Calculated properties

At the r2SCAN meta-GGA level, calcium titanate-type magnesium aluminum oxide shows a K/G of 1.62, a longitudinal wave speed cL of 10.0 km/s, a shear wave velocity of 5.82 km/s, an average acoustic velocity of 6.46 km/s, a θD of 942 K and a minimum lattice thermal conductivity κ_min of 2.9 W/mK. In the lab, MgAl2O4 (spinel, Fd-3m) shows a longitudinal speed of sound of 9730 m/s, or 9.73 km/s (polycrystal), a transverse speed of sound of 5.494 km/s (single crystal, 298 K, Hill average from single-crystal elastic constants) and a Debye temperature of 884 K (from elastic constants).
At the r2SCAN meta-GGA level, Ga₂Pd₂Y (space group I4/mmm, #139) (remark: metallic, and in good metals electrons carry most of the heat) shows a K/G of 5.13, a longitudinal wave speed cL of 4.13 km/s, a shear wave velocity of 1.63 km/s, an average acoustic velocity of 1.84 km/s, a θD of 209 K and a minimum lattice thermal conductivity κ_min of 0.59 W/mK.
According to r2SCAN meta-GGA, Ag₆GaZn₅ (space group Cmmm, #65) (remark: metallic, and in good metals electrons carry most of the heat) has a K/G of 4.34, a longitudinal wave speed cL of 3.86 km/s, a shear wave velocity of 1.62 km/s, an average acoustic velocity of 1.83 km/s, a θD of 218 K and a minimum lattice thermal conductivity κ_min of 0.63 W/mK.
According to r2SCAN+U, CoCr₃O₂₄P₆Te₂ (space group P1, #1) has a K/G of 1.45, a longitudinal wave speed cL of 5.38 km/s, a shear wave velocity of 3.23 km/s, an average acoustic velocity of 3.57 km/s, a θD of 457 K and a minimum lattice thermal conductivity κ_min of 1.2 W/mK.
At the r2SCAN meta-GGA level, NiRuScZn (space group Pmmm, #47) (remark: metallic, and in good metals electrons carry most of the heat) shows a K/G of 2.21, a longitudinal wave speed cL of 5.59 km/s, a shear wave velocity of 2.97 km/s, an average acoustic velocity of 3.32 km/s, a θD of 410 K and a minimum lattice thermal conductivity κ_min of 1.1 W/mK.
According to r2SCAN+rVV10, Mg2Ga2Te2S3 (space group P-3m1) has a K/G of 1.63, a longitudinal wave speed cL of 4.02 km/s, a shear wave velocity of 2.33 km/s, an average acoustic velocity of 2.59 km/s, a θD of 268 K and a minimum lattice thermal conductivity κ_min of 0.58 W/mK.
According to r2SCAN meta-GGA, PtRu₃Sc₄ (space group R3̄m, #166) (remark: metallic, and in good metals electrons carry most of the heat) has a K/G of 2.25, a longitudinal wave speed cL of 5.38 km/s, a shear wave velocity of 2.84 km/s, an average acoustic velocity of 3.18 km/s, a θD of 372 K and a minimum lattice thermal conductivity κ_min of 0.95 W/mK.
At the r2SCAN meta-GGA level, Zn4SeS3 (space group P-43m) shows a K/G of 2.19, a longitudinal wave speed cL of 5.19 km/s, a shear wave velocity of 2.77 km/s, an average acoustic velocity of 3.09 km/s, a θD of 337 K and a minimum lattice thermal conductivity κ_min of 0.80 W/mK.
According to r2SCAN meta-GGA, Ni₂S₄Sr (space group P2₁/m, #11) has a K/G of 2.16, a longitudinal wave speed cL of 4.86 km/s, a shear wave velocity of 2.60 km/s, an average acoustic velocity of 2.90 km/s, a θD of 323 K and a minimum lattice thermal conductivity κ_min of 0.78 W/mK.
According to r2SCAN meta-GGA, AlAu₂Sn (space group P2₁/m, #11) (remark: metallic, and in good metals electrons carry most of the heat) has a K/G of 4.56, a longitudinal wave speed cL of 3.29 km/s, a shear wave velocity of 1.35 km/s, an average acoustic velocity of 1.53 km/s, a θD of 170 K and a minimum lattice thermal conductivity κ_min of 0.46 W/mK.
According to r2SCAN+rVV10, C₁₃H₁₀BrNO₂ (space group P1̄, #2) has a K/G of 2.32, a longitudinal wave speed cL of 3.33 km/s, a shear wave velocity of 1.74 km/s, an average acoustic velocity of 1.95 km/s, a θD of 267 K and a minimum lattice thermal conductivity κ_min of 0.80 W/mK.
According to r2SCAN meta-GGA, wurtz-stannite CdGeLi₂S₄ has a K/G of 2.35, a longitudinal wave speed cL of 4.56 km/s, a shear wave velocity of 2.38 km/s, an average acoustic velocity of 2.66 km/s, a θD of 286 K and a minimum lattice thermal conductivity κ_min of 0.67 W/mK.
According to r2SCAN meta-GGA, YZnGa (space group P63/mmc) (remark: metallic, and in good metals electrons carry most of the heat) has a K/G of 1.28, a longitudinal wave speed cL of 5.15 km/s, a shear wave velocity of 3.18 km/s, an average acoustic velocity of 3.51 km/s, a θD of 384 K and a minimum lattice thermal conductivity κ_min of 0.87 W/mK.
According to r2SCAN meta-GGA, LaMgPd (space group Pnma, #62) (remark: metallic, and in good metals electrons carry most of the heat) has a K/G of 3.65, a longitudinal wave speed cL of 3.70 km/s, a shear wave velocity of 1.66 km/s, an average acoustic velocity of 1.87 km/s, a θD of 193 K and a minimum lattice thermal conductivity κ_min of 0.47 W/mK.
At the r2SCAN meta-GGA level, Ag₂AsBiS₄ (space group Imma, #74) shows a K/G of 3.41, a longitudinal wave speed cL of 4.03 km/s, a shear wave velocity of 1.85 km/s, an average acoustic velocity of 2.09 km/s, a θD of 226 K and a minimum lattice thermal conductivity κ_min of 0.57 W/mK.
According to r2SCAN meta-GGA, La4AuSn8 (space group Pmm2) (remark: metallic, and in good metals electrons carry most of the heat) has a K/G of 1.78, a longitudinal wave speed cL of 3.69 km/s, a shear wave velocity of 2.09 km/s, an average acoustic velocity of 2.32 km/s, a θD of 225 K and a minimum lattice thermal conductivity κ_min of 0.46 W/mK.
At the r2SCAN meta-GGA level, FeInPd₄ (space group C2/m, #12) (remark: metallic, and in good metals electrons carry most of the heat) shows a K/G of 3.98, a longitudinal wave speed cL of 4.48 km/s, a shear wave velocity of 1.94 km/s, an average acoustic velocity of 2.20 km/s, a θD of 263 K and a minimum lattice thermal conductivity κ_min of 0.75 W/mK.
At the r2SCAN meta-GGA level, Ca₂Ge₃MnPd₄ (space group P4̄m2, #115) (remark: metallic, and in good metals electrons carry most of the heat) shows a K/G of 3.81, a longitudinal wave speed cL of 4.38 km/s, a shear wave velocity of 1.93 km/s, an average acoustic velocity of 2.18 km/s, a θD of 244 K and a minimum lattice thermal conductivity κ_min of 0.65 W/mK.
According to r2SCAN meta-GGA, Sr3CaHf4O12 (space group Pm) has a K/G of 1.72, a longitudinal wave speed cL of 6.29 km/s, a shear wave velocity of 3.60 km/s, an average acoustic velocity of 4.00 km/s, a θD of 501 K and a minimum lattice thermal conductivity κ_min of 1.3 W/mK.
At the r2SCAN meta-GGA level, AuC₂Rb (space group P4/mmm, #123) shows a K/G of 2.12, a longitudinal wave speed cL of 3.49 km/s, a shear wave velocity of 1.88 km/s, an average acoustic velocity of 2.09 km/s, a θD of 210 K and a minimum lattice thermal conductivity κ_min of 0.46 W/mK.
At the r2SCAN meta-GGA level, Ga₄Ni₃Rh (space group R3, #146) (remark: metallic, and in good metals electrons carry most of the heat) shows a K/G of 3.08, a longitudinal wave speed cL of 5.17 km/s, a shear wave velocity of 2.46 km/s, an average acoustic velocity of 2.77 km/s, a θD of 353 K and a minimum lattice thermal conductivity κ_min of 1.0 W/mK.
At the r2SCAN meta-GGA level, Ti4RhC2Se (space group P-6m2) (remark: metallic, and in good metals electrons carry most of the heat) shows a K/G of 2.24, a longitudinal wave speed cL of 6.89 km/s, a shear wave velocity of 3.64 km/s, an average acoustic velocity of 4.07 km/s, a θD of 515 K and a minimum lattice thermal conductivity κ_min of 1.4 W/mK.
At the r2SCAN meta-GGA level, B₄Ta₃W₃ (space group Amm2, #38) (remark: metallic, and in good metals electrons carry most of the heat) shows a K/G of 1.45, a longitudinal wave speed cL of 6.21 km/s, a shear wave velocity of 3.72 km/s, an average acoustic velocity of 4.12 km/s, a θD of 536 K and a minimum lattice thermal conductivity κ_min of 1.5 W/mK.
According to r2SCAN meta-GGA, SiTa₄Zn (space group I422, #97) (remark: metallic, and in good metals electrons carry most of the heat) has a K/G of 1.55, a longitudinal wave speed cL of 5.36 km/s, a shear wave velocity of 3.16 km/s, an average acoustic velocity of 3.50 km/s, a θD of 412 K and a minimum lattice thermal conductivity κ_min of 1.0 W/mK.